DFT results

We ran HISS on Ca3 O5 S1 (space group Imm2) and found that its arithmetic mean of the Voigt and Reuss shear moduli is 35.51 GPa, its modulus of elasticity (Hill average) is 92.43 GPa, its maximum zone-centre vibrational frequency of the computational cell is 1015 1/cm, its Poisson's ratio from the Hill-averaged bulk and shear moduli is 0.301, its polycrystalline longitudinal elastic wave velocity v_l is 6.462 km s⁻¹ and its polycrystalline shear wave velocity is 3.446 km s⁻¹.
When Co2 Fe2 Ni1 (space group R3m) is calculated with EAM (force field), the arithmetic mean of the Voigt and Reuss shear moduli is 49.30 GPa, the modulus of elasticity (Hill average) is 133.6 GPa, the elastic modulus C11 is 265.9 GPa, the elastic modulus C12 is 113.6 GPa, the elastic modulus C13 is 81.70 GPa and the elastic modulus C33 is 290.8 GPa.